First-principles data

initially bare Ag(111), after adsorbing 10.4 N per nm², reaction NH3(g) → N(surface) + 3/2 H2(g), 0.86 nm² cell
functional: RPBE//r²SCAN+rVV10
remark: r2SCAN+rVV10 missed its lab check; a rebuilt layer, which a real surface needn't reach
mean ΔE_rxn from zero up to this coverage: 3.82 eV

Si(111) slab with F surface coverage of 11.7 atoms per square nanometre, built from the bare (2×2) surface with adatoms and rest atoms, reaction HF(g) → F(surface) + 1/2 H2(g), 1.53 nm² cell
functional: HSE06//r²SCAN+rVV10
remark: r2SCAN+rVV10 missed its lab check on metals; a rebuilt layer, which a real surface needn't reach
mean ΔE_rxn from zero up to this coverage: -1.68 eV

Ru(10-10) surface carrying 2.2 adsorbed iodine atoms per nm², with no termination before adsorption, reaction 1/2 I2(g) → I(surface), 0.92 nm² cell
functional: r²SCAN+rVV10
remark: this method missed its lab check; r2SCAN+rVV10's magnetism here may be an artefact
mean ΔE_rxn from zero up to this coverage: -2.64 eV
average reaction energy from 1.1 per nm² to this coverage: -2.69 eV

initially bare bixbyite Y2O3(111), after replacing 4.6 O per nm² by S, reaction O(surface) + 1/2 S2(g) → S(surface) + 1/2 O2(g), 1.94 nm² cell
functional: HSE06//r²SCAN+rVV10
remark: not checked against measurements; a rebuilt layer, which a real surface needn't reach
mean ΔE_rxn from zero up to this coverage: 1.64 eV

Cl-covered 4H-SiC(11-20) (bare starting surface, 18.6 Cl nm⁻²), reaction HCl(g) → Cl(surface) + 1/2 H2(g), 1.07 nm² cell
functional: r²SCAN+rVV10
remark: this method missed its lab check on metals; a rebuilt layer, which a real surface needn't reach
mean ΔE_rxn from zero up to this coverage: -0.62 eV

otherwise bare anatase TiO2(001) slab carrying 5.5 adsorbed HCl per nm², reaction HCl(g) → HCl(surface, split or whole), 1.28 nm² cell
functional: HSE06//r²SCAN+rVV10
remark: not checked against measurements; a rebuilt layer, which a real surface needn't reach; the starting surface has a lower form
mean ΔE_rxn from zero up to this coverage: -1.28 eV
average reaction energy from 3.1 per nm² to this coverage: -0.59 eV

Ir(111) surface carrying 23.6 adsorbed oxygen atoms per nm², with no termination before adsorption, reaction 1/2 O2(g) → O(surface), 0.76 nm² cell
functional: RPBE//r²SCAN+rVV10
remark: r2SCAN+rVV10 missed its lab check; a rebuilt layer, which a real surface needn't reach; r2SCAN+rVV10's magnetism here may be an artefact
mean ΔE_rxn from zero up to this coverage: -0.63 eV
average reaction energy from 15.7 per nm² to this coverage: -0.34 eV

initially clean (10-10) surface of GaN after 2.0 N per nm² have each been replaced by 3 Br, reaction N(surface) + 3/2 Br2(g) → 3 Br(surface) + 1/2 N2(g), 0.99 nm² cell
functional: HSE06//r²SCAN+rVV10
remark: not checked against measurements
mean ΔE_rxn from zero up to this coverage: -4.47 eV

initially bare tetragonal SrTiO3(001), TiO2-ended, after replacing 14.9 O per nm² by S, reaction O(surface) + 1/2 S2(g) → S(surface) + 1/2 O2(g), 1.21 nm² cell
functional: rev-vdW-DF2//r²SCAN+rVV10
remark: not checked against measurements; a rebuilt layer, which a real surface needn't reach
mean ΔE_rxn from zero up to this coverage: 1.89 eV

reconstructed bare β-Si3N4(0001) after substitution of Br for N (4.0 N sites per nm², 3 Br per site), reaction N(surface) + 3 HBr(g) → 3 Br(surface) + NH3(g), 1.50 nm² cell
functional: rev-vdW-DF2//r²SCAN+rVV10
remark: not checked against measurements; a rebuilt layer, which a real surface needn't reach; its edge-sharing tetrahedra may be unusually reactive
mean ΔE_rxn from zero up to this coverage: -2.89 eV
average reaction energy from 2.7 per nm² to this coverage: 0.44 eV

Cl/InP(110) with 4.1 Cl atoms nm⁻² adsorbed on the originally clean surface, reaction 1/2 Cl2(g) → Cl(surface), 1.47 nm² cell
functional: r²SCAN+rVV10
remark: this method missed its lab check on metals; a rebuilt layer, which a real surface needn't reach
average reaction energy from 2.7 per nm² to this coverage: -1.99 eV

initially bare rutile SnO2(110), after replacing 0.8 O per nm² by S, reaction O(surface) + H2S(g) → S(surface) + H2O(g), 1.29 nm² cell
functional: (RPA+rSE)@PBEsol//r²SCAN+rVV10
remark: not checked against measurements; sensitive to the slab's thickness
mean ΔE_rxn from zero up to this coverage: -0.42 eV

Pd(111) surface carrying 30.5 adsorbed fluorine atoms per nm², with no termination before adsorption, reaction 1/2 F2(g) → F(surface), 0.79 nm² cell
functional: RPBE//r²SCAN+rVV10
remark: r2SCAN+rVV10 missed its lab check; a rebuilt layer, which a real surface needn't reach; its electronic state is in doubt; r2SCAN+rVV10's magnetism here may be an artefact
mean ΔE_rxn from zero up to this coverage: -1.54 eV
average reaction energy from 22.9 per nm² to this coverage: -1.48 eV

rearranged form of fluorinated wurtzite ZnO(10-10), with F, after adsorbing 4.5 HF per nm², reaction HF(g) → HF(surface, split or whole), 1.34 nm² cell
functional: HSE06//r²SCAN+rVV10
remark: not checked against measurements; a rebuilt layer, which a real surface needn't reach
mean ΔE_rxn from zero up to this coverage: -0.66 eV
average reaction energy from 3.0 per nm² to this coverage: -1.14 eV

initially clean (111) surface of Cu2O after 4.8 O per nm² have each been replaced by 2 Cl, reaction O(surface) + Cl2(g) → 2 Cl(surface) + 1/2 O2(g), 1.24 nm² cell
functional: RPBE//r²SCAN+rVV10
remark: not checked against measurements; a rebuilt layer, which a real surface needn't reach
mean ΔE_rxn from zero up to this coverage: -1.19 eV

GeO2(110) (rutile, initially clean) following 1:2 O-to-Br exchange of 2.8 O/nm², reaction O(surface) + 2 HBr(g) → 2 Br(surface) + H2O(g), 1.07 nm² cell
functional: r²SCAN+rVV10
remark: not checked against measurements; sensitive to the slab's thickness
mean ΔE_rxn from zero up to this coverage: -1.10 eV
average reaction energy from 1.9 per nm² to this coverage: -0.70 eV